Calculated properties

Calculations on SnZr$_3$STe$_7$ in P3m1, No. 156 (-3.6% (0001) biaxial strain, out-of-plane dimension fixed) with rVV10 (remark: without LO-TO splitting) yield a highest zone-center phonon frequency of 272 cm⁻¹.

With LDA, we obtain for the lanthanum lutetium niobium oxide LaLuNb$_2$O$_8$ in I$\bar{4}$, No. 82 (remark: doubtful) a mean electron effective mass of 2.07 electron masses.

With r²SCAN, we obtain for the scandium gallium nitride ScGa$_2$N$_3$ in Imm2, No. 44 a lowest optical phonon at the zone centre (negative if imaginary) of 165.7 cm⁻¹, a mean lattice thermal conductivity at 300 K of 65.21 W/(m K) and a mean lattice thermal conductivity at 300 K with a single isotope of each element of 68.69 W/(m K).

Calculations on the calcium gallium aluminum sulfide CaGaAlS$_4$ in Cmcm, No. 63 with PBEsol yield a volume of 22 Å³ per atom.

With PET-MAD-S 1.6 (machine-learned potential), we obtain for ordered CdS0.25Se0.25Te0.5 in No. 111 a volume of 31 Å³ per atom.

With DSH, we obtain for the magnesium cadmium mercury sulfide Mg$_3$CdHg$_2$S$_6$ in C2/m, No. 12 a computed band gap of 3.0 eV.

With HSE06, we obtain for intermetallic Hf$_2$Mo in P4/mmm, No. 123 a computed band gap of 0.0 eV.

Calculations on intermetallic SrLa$_2$Ga$_3$ in P4/mmm, No. 123 with MACE-MPA-0 (machine-learned potential) yield a lowest optical phonon at the zone centre (negative if imaginary) of 54.94 cm⁻¹.

Calculations on the barium palladium arsenide Ba$_3$PdAs$_4$ in Immm, No. 71 with LDA yield a density of states within about 0.2 eV of the Fermi level of 0.348 states/eV per atom.

With HSE06, we obtain for the zirconium vanadium aluminum nitride Zr$_2$VAlN$_2$ in Imm2, No. 44 (remark: doubtful: the average over energy may be far from the value at the Fermi level itself, and can even change the other way) a density of states within about 0.2 eV of the Fermi level of 0.513 states/eV per atom.

Calculations on the cadmium tin selenide CdSnSe$_2$ in P4/mmm, No. 123 with HSEsol yield a lowest optical phonon at the zone centre (negative if imaginary) of 38.69 cm⁻¹.

Calculations on CdO in I4/m with CAM-B3LYP yield a lowest optical phonon at the zone centre (negative if imaginary) of 45.27 cm⁻¹.

Calculations on intermetallic Ba$_2$Li in I4/mcm, No. 140 with PBEsol yield a bulk modulus of 10 GPa.

Calculations on InSiS$_3$ in P$\bar{3}$1m, No. 162 (under biaxial strain of +0.5% in the (0001) plane) with PET-MAD-S 1.6+D3(BJ) (machine-learned potential) yield a lowest optical phonon at the zone centre (negative if imaginary) of 59.17 cm⁻¹.

With vdW-DF-cx+SOC, we obtain for VMo$_3$S$_2$Se$_6$ in P3m1, No. 156 a computed band gap of 0.0 eV.

With HSE06, we obtain for intermetallic ScCuIn in P6$_3$/mmc, No. 194 (remark: without LO-TO splitting) a highest zone-center phonon frequency of 260 cm⁻¹.